[PBEsol on r²SCAN geometries] rearranged form of bare monoclinic HfO2(001), then modified (added HCl: 0.9 per nm²), recoil ejection of Hf from the surface, 0 K, 1.06 nm² cell, Hf kicked outward along the normal, 5 Hf-O and 1 Hf-Cl bonds to the surface, 1.97 Å below the topmost atom (remark: not checked against measurements): unrelaxed binding energy of Hf (cost of removal as a neutral atom, all atoms fixed) = 24.41 eV
[HSE06 on r²SCAN geometries] hydrogen-terminated Si0.5Ge0.5 (100)-(2×1) with singly capped dimer atoms, modified by adding 4.9 × 10¹⁴ cm⁻² of HF, recoil ejection of SiF3 from the surface, SiF3 recoiling as a unit along the outward normal, bound to the surface by 1 Si–Ge bond, its Si initially 1.44 Å below the uppermost atom, 1.22 nm² supercell at 0 K (remark: not checked against measurements): neutral SiF3 removal energy at frozen geometry = 3.19 eV
[r2SCAN] initially bare amorphous InGaZnO4, then modified (added HF: 1.7 per nm²), recoil ejection of F from the surface, kick along the outward normal to the F atom, which has 1 F-Ga bond to the surface and lies 0.36 Å below the highest atom, 1.16 nm² cell at 0 K (remark: not checked against measurements; a learned potential made the glass): unrelaxed binding energy of F (cost of removal as a neutral atom, all atoms fixed) = 5.64 eV
[r²SCAN+rVV10 on r²SCAN geometries] monolayer of MoS2, then modified (S replaced by 2 O: 2.9 per nm²), recoil ejection of S from the surface, kick along the outward normal to the S atom, which has 4 S-Mo bonds to the surface and lies 2.17 Å below the highest atom, 1.40 nm² cell at 0 K (remark: not checked against measurements): unrelaxed binding energy of S (cost of removal as a neutral atom, all atoms fixed) = 6.00 eV
[PBEsol on r²SCAN geometries] clean Mo(110) surface after addition of 1.2 H/nm², recoil ejection of H from the surface, primary knock-on atom H in the topmost position, 3 H–Mo bonds to the slab, directed along the normal toward vacuum, 0.84 nm² cell, 0 K (remark: the same calculation in r2SCAN missed its lab check on differences between elements' cohesive energies): unrelaxed binding energy of H (cost of removal as a neutral atom, all atoms fixed) = 3.24 eV
[r2SCAN] α-quartz SiO2(10-10) with 7.6 vicinal silanols per nm², recoil ejection of Si(OH) from the surface, surface-normal impulse toward the vacuum on all of Si(OH), linked to the slab by 3 Si–O bonds, its Si located 1.35 Å below the uppermost atom, 1.31 nm² cell at 0 K (remark: not checked against measurements): neutral Si(OH) removal energy at frozen geometry = 16.47 eV
[RPBE on r²SCAN geometries] rearranged amorphous Al2O3 with OH, then modified by adding 1.8 HF per nm², recoil ejection of AlF2 from the surface, surface-normal impulse toward the vacuum on all of AlF2, linked to the slab by 2 Al–O bonds, its Al located 1.68 Å below the uppermost atom, 1.11 nm² cell at 0 K (remark: not checked against measurements; a learned potential made the glass): neutral AlF2 removal energy at frozen geometry = 6.97 eV
[RPBE on r²SCAN geometries] Si(110), with one H on each top Si atom, then modified (added HCl: 1.6 per nm²), recoil ejection of SiHCl2 from the surface, kick along the outward normal to the group SiHCl2 as a whole, which has 1 Si-Si bond to the surface and whose Si lies 1.09 Å below the highest atom, 1.25 nm² cell at 0 K (remark: the same calculation in r2SCAN missed its lab check on differences between elements' cohesive energies): neutral SiHCl2 removal energy at frozen geometry = 2.25 eV
[HSE06 on r²SCAN geometries] HCl-modified Ge(100) (3.1 HCl nm⁻² added to the bare p(2×2) buckled-dimer surface), recoil ejection of Cl from the surface, chlorine at the very top of the slab, attached through 1 Cl–Ge bond, recoiling perpendicularly outward, 0 K, 1.28 nm² cell (remark: the same calculation in r2SCAN missed its lab check on differences between elements' cohesive energies): unrelaxed binding energy of Cl (cost of removal as a neutral atom, all atoms fixed) = 3.63 eV
[RPBE on r²SCAN geometries] initially bare TiN(100) surface with N replaced by 3 F (5.6 per nm²), recoil ejection of TiF from the surface, outward-normal kick to the whole TiF group, 1 Ti-N and 3 Ti-F bonds to the surface, Ti 0.74 Å below the highest atom, 0.71 nm² cell, 0 K (remark: not checked against measurements): neutral TiF removal energy at frozen geometry = 7.49 eV
[PBEsol on r²SCAN geometries] initially bare Al(110), then modified (added Cl: 1.1 per nm²), recoil ejection of AlCl from the surface, kick along the outward normal to the group fragment of 1 Al and 1 Cl as a whole, which has 7 Al-Al bonds to the surface and whose Al lies 2.15 Å below the highest atom, 0.90 nm² cell at 0 K (remark: the same calculation in r2SCAN missed its lab check on differences between elements' cohesive energies): frozen-atom removal energy (to take neutral fragment of 1 Al and 1 Cl far away with every atom frozen) = 2.49 eV